Formula & Case & Functional & Remark & Result \\
\hline
bare tungsten(110) & reaction MoO2Cl2 → MoOCl2* + O* at a full inhibitor layer of ethanol (bound by EtOH → C2H5O* + ½ H2; 6.7 per nm²), less one molecule per cell,, simulation cell cross-section 1.48 nm² & r2SCAN+rVV10 & not checked against measurements; other bonds change too; the reference layer relaxed to a lower form & E(adsorbed products) − E(separated reactants) -4.24 eV \\
bare TiN(100) slab & reaction [C6H6N]* + SiH3(NSi2H6) → NSi2H6* + [C6H6N]SiH3* at a full inhibitor layer of aniline (bound by aniline → C6H6N* + ½ H2; 4.5 per nm²), less one molecule per cell,, simulation cell cross-section 1.78 nm² & rev-vdW-DF2//r2SCAN+rVV10 & not checked against measurements & E(adsorbed products) − E(separated reactants) 0.07 eV \\
bare ruthenium(0001) & reaction Ru(tmm)(CO)3 → C7H5O3Ru* + H* (by C-H scission; Ru(tmm)(CO)3 = tricarbonyl(trimethylenemethane)ruthenium) at a full inhibitor layer of imidazole (bound by imidazole → C3H3N2* + ½ H2; 4.4 per nm²), simulation cell cross-section 1.57 nm² & optB88-vdW//r2SCAN+rVV10 & not checked against measurements; the inhibitors move aside, over an unknown barrier & E(adsorbed products) − E(separated reactants) -0.22 eV \\
non-crystalline SiO$_{2}$ with 4.1 surface OH groups per square nanometer & reaction Co(CO)3(NO) → Co(CO)2(NO)* + CO at a full inhibitor layer of (dimethylamino)trimethylsilane (bound by SiMe3(NMe2) + H* → SiC3H9* + C2H7N; 2.8 per nm²), less one molecule per cell,, simulation cell cross-section 1.45 nm² & ωB97M-V//r2SCAN+rVV10 & not checked against measurements; its electronic state is in doubt; one patch of a glass that a learned potential made; the slab has a lower form & E(adsorbed products) − E(separated reactants) 0.42 eV; overall reaction energy, separated reactants to separated products 0.55 eV \\
bare Cu(111) & reaction HfCl4 → HfCl3* + Cl* at a full inhibitor layer of butanoic acid (bound by nPrCOOH → C4H7O2* + ½ H2; 6.1 per nm²), less one molecule per cell,, 1.48 nm² cell & rev-vdW-DF2//r2SCAN+rVV10 & not checked against measurements; the inhibitors move aside, over an unknown barrier & E(adsorbed products) − E(separated reactants) -1.22 eV \\
bare molybdenum(110) & reaction MoF6 → MoF4* + F* + F* at a full inhibitor layer of bis(dimethylamino)dimethylsilane (bound by SiMe2(NMe2)2 → SiC6H17N2* + ½ H2; 2.0 per nm²), less one molecule per cell,, simulation cell cross-section 1.54 nm² & r2SCAN+rVV10 & not checked against measurements & E(adsorbed products) − E(separated reactants) -6.19 eV \\
amorphous HfO2 with 6.7 OH per nm² & reaction [C3H4F3S]* + Hf(NMe2)4 → NMe2* + [C3H4F3S]Hf(NMe2)3 (Hf(NMe2)4 = tetrakis(dimethylamido)hafnium) at a full inhibitor layer of CF3C2H4SH (bound by CF3C2H4SH + OH* → C3H4SF3* + H2O; 3.3 per nm²), 1.19 nm² cell & ωB97M-V//r2SCAN+rVV10 & not checked against measurements; one patch of a glass that a learned potential made & E(adsorbed products) − E(separated reactants) -0.83 eV; overall reaction energy, separated reactants to separated products 0.06 eV \\
wz-CoO(0001) with 5.7 bridging OH nm⁻², as a model of the native oxide on cobalt & reaction C3H9OSi* + H2O → C3H10OSi + OH* at a full inhibitor layer of (dimethylamino)trimethylsilane (bound by SiMe3(NMe2) + H* → SiC3H9* + C2H7N; 2.8 per nm²), simulation cell cross-section 1.40 nm² & optB88-vdW//r2SCAN+rVV10 & r2SCAN+rVV10 missed its lab check on layers' densities and losses; this method nearly closes the oxide's gap & E(adsorbed products) − E(separated reactants) -0.17 eV; overall reaction energy, separated reactants to separated products 0.92 eV; reaction energy including product desorption, relative to the separated reactants, with the surface annealed 0.80 eV; desorption energy of the gaseous by-product 1.08 eV \\
native oxide of tungsten, modeled as amorphous WO$_{3}$ with 4.1 OH per nm² & reaction C6H11* + H2 → C6H12 + H* at a full inhibitor layer of 3-hexyne (bound by hexyne + H* → C6H11*; 2.7 per nm²), simulation cell cross-section 1.46 nm² & rev-vdW-DF2//r2SCAN+rVV10 & r2SCAN+rVV10 missed its lab check on layers' densities and losses; one patch of a glass that a learned potential made & E(adsorbed products) − E(separated reactants) -0.34 eV; overall reaction energy, separated reactants to separated products -0.30 eV; desorption energy of the gaseous by-product 0.04 eV \\
β-Si3N4(0001) with 6.0 Si-H and 6.0 NH per nm² & reaction N-H* + Ru(EtCp)2 → N-Ru(EtCp)* + EtCpH (Ru(EtCp)2 = bis(ethylcyclopentadienyl)ruthenium), 1.50 nm² cell & r2SCAN+rVV10 & not checked against measurements; other bonds change too & overall reaction energy, separated reactants to separated products 1.54 eV \\
native-oxide model for ruthenium consisting of a disordered RuO$_{2}$ layer on Ru(0001) with 3.8 OH per square nanometre & reaction Ru(tmm)(CO)3 → Ru(tmm)(CO)2* + CO (Ru(tmm)(CO)3 = tricarbonyl(trimethylenemethane)ruthenium) at a full inhibitor layer of acetylacetone (enol) (bound by Hacac + OH* → C5H7O2* + H2O; 2.5 per nm²), simulation cell cross-section 1.57 nm² & rev-vdW-DF2//r2SCAN+rVV10 & not checked against measurements; its electronic state is in doubt; one patch of a glass that a learned potential made & overall reaction energy, separated reactants to separated products 0.20 eV \\